Calculated properties

crystal  space group  method  remark  net moment [μB per atom]
Cu2O3  No. 43  SCAN  -  0.00
Sc2ZrO5  Cmc21  r2SCAN meta-GGA  -  0.00
SnSb2O7  Pnma  r2SCAN+rVV10  -  0.00
Ti2TaVN6  No. 17  r2SCAN meta-GGA  -  0.00
SrRu2S5  No. 12  r2SCAN meta-GGA  the magnetic order is undecided  0.14
K2Na3B3  No. 2  r2SCAN meta-GGA  -  0.00
Ba5CAs2  No. 4  r2SCAN meta-GGA  the magnetic order is undecided  0.08
ScW2Ge  No. 51  r2SCAN meta-GGA  -  0.00
Sb2SiS6  No. 2  r2SCAN+rVV10  -  0.00
Ge2WO5  No. 1  r2SCAN meta-GGA  -  0.00
Cs2SrSnI6  No. 11  r2SCAN meta-GGA  -  0.00
V4MnNiIrSn  No. 47  r2SCAN meta-GGA  -  0.25
Sn2Ge  P-1  r2SCAN meta-GGA  -  0.00
Tl3Mg2OsO9  No. 165  HSE06 hybrid DFT  the magnetic order is undecided  0.00
BiThO3  No. 12  r2SCAN meta-GGA  -  0.00
Mn4AlSnGe  No. 8  r2SCAN meta-GGA  -  0.00
CaIrO3F  No. 201  r2SCAN meta-GGA  -  0.00
Y2CoN2  No. 139  GGA-PBEsol  -  0.22
Zn3SnSe5  No. 6  r2SCAN+rVV10  -  0.00
Cr3HfV2Te6  P-31m  r2SCAN+rVV10  -  0.67
MgPdCu  I4/mmm  r2SCAN meta-GGA  -  0.00
BaNi2Al  P2/m  r2SCAN meta-GGA  -  0.00
Sr2FeAlO5  No. 46  r2SCAN+U  -  0.00
Co2GaF7  No. 2  r2SCAN+U  -  0.07